{"formula": "AlGa₂N₃", "sg": "P3m1, no. 156", "case": "Sn-on-Al substitution (site 2 of 2), 25% Sn", "xc": "r2SCAN", "remark": "doubtful: the moment doesn't fit the electron count, so bands are partly filled on this k-mesh", "net spin magnetic moment per cell [μ_B]": 0.781, "maximum spin magnetic moment on a single atom [μ_B]": 0.192}
{"formula": "GaNi₆Si", "sg": "P4/mmm, no. 123", "case": "Pt-on-Ni substitution (next to 8 Ni and 4 Si), 4.17% Pt", "xc": "RPBE", "net spin magnetic moment per cell [μ_B]": 3.925, "maximum spin magnetic moment on a single atom [μ_B]": 0.190}
{"formula": "AlGa₅Sb₆", "sg": "P3m1, no. 156", "case": "neutral Ga vacancy (site 1 of 5), 36-atom cell", "xc": "r2SCAN", "remark": "doubtful", "net spin magnetic moment per cell [μ_B]": 1.001}
{"formula": "ordered LiTa₀.₅Nb₀.₅O₃", "sg": "R3, no. 146", "case": "neutral Li self-interstitial, 40-atom cell", "xc": "rVV10", "remark": "doubtful", "net spin magnetic moment per cell [μ_B]": 0.077, "maximum spin magnetic moment on a single atom [μ_B]": 0.020}
{"formula": "CaF2", "sg": "Fm-3m", "case": "Ag substituting for Ca, 1 in 8", "xc": "PBE", "net spin magnetic moment per cell [μ_B]": 1, "maximum spin magnetic moment on a single atom [μ_B]": 0.570}
{"formula": "NbTaMgO₆", "sg": "P4₂nm, no. 102", "case": "neutral O vacancy (site 2 of 3), 36-atom cell", "xc": "r2SCAN", "remark": "doubtful: the moment doesn't fit the electron count, so bands are partly filled on this k-mesh", "net spin magnetic moment per cell [μ_B]": 0.995, "maximum spin magnetic moment on a single atom [μ_B]": 0.192}
{"formula": "rutile-type NiF₂", "case": "neutral F vacancy, 24-atom cell", "xc": "r2SCAN+rVV10", "net spin magnetic moment per cell [μ_B]": 1, "maximum spin magnetic moment on a single atom [μ_B]": 1.698}
{"formula": "ordered InGa₀.₅Al₀.₅O₃", "sg": "R3, no. 146", "case": "neutral Ga vacancy, 40-atom cell", "xc": "r2SCAN", "net spin magnetic moment per cell [μ_B]": 3, "maximum spin magnetic moment on a single atom [μ_B]": 0.469}
{"formula": "CsLaNF", "sg": "R3m", "case": "S substituting for N, 1 in 7", "xc": "PBEsol", "remark": "doubtful", "net spin magnetic moment per cell [μ_B]": 0.408, "maximum spin magnetic moment on a single atom [μ_B]": 0.042}
{"formula": "orthorhombic MgSiN₂", "sg": "Pna2₁, no. 33", "case": "neutral Mg vacancy, 32-atom cell", "xc": "PBE", "net spin magnetic moment per cell [μ_B]": 2, "maximum spin magnetic moment on a single atom [μ_B]": 0.294}
{"formula": "alpha-quartz SiO₂", "sg": "P3₁21, no. 152", "case": "B-on-Si substitution, 11.1% B", "xc": "PBE", "net spin magnetic moment per cell [μ_B]": 0.999, "maximum spin magnetic moment on a single atom [μ_B]": 0.219}
{"formula": "ordered Ge₁.₅Si₁.₅N₄", "sg": "Pm, no. 6", "case": "neutral Ge vacancy (site 2 of 3), 42-atom cell", "xc": "PBE", "net spin magnetic moment per cell [μ_B]": 4, "maximum spin magnetic moment on a single atom [μ_B]": 0.693}
{"formula": "marcasite-type FeSe₂", "sg": "Pnnm, no. 58", "case": "neutral Fe vacancy, 24-atom cell", "xc": "PBE", "remark": "doubtful: the moment doesn't fit the electron count, so bands are partly filled on this k-mesh", "net spin magnetic moment per cell [μ_B]": 1.163, "maximum spin magnetic moment on a single atom [μ_B]": 0.326}
{"formula": "AlGaInP₃", "sg": "P3m1, no. 156", "case": "neutral P vacancy (next to 3 Al and 1 Ga), 36-atom cell", "xc": "WC", "remark": "doubtful", "net spin magnetic moment per cell [μ_B]": 0.334, "maximum spin magnetic moment on a single atom [μ_B]": 0.026}
{"formula": "antifluorite Li₂S", "case": "Cd-on-Li substitution, 1 in 32", "xc": "rSCAN", "net spin magnetic moment per cell [μ_B]": 1, "maximum spin magnetic moment on a single atom [μ_B]": 0.229}
{"formula": "rock-salt NaF", "sg": "Fm-3m", "case": "Co substituting for Na, 1 in 16", "xc": "PBE", "net spin magnetic moment per cell [μ_B]": 2.073, "maximum spin magnetic moment on a single atom [μ_B]": 2.020}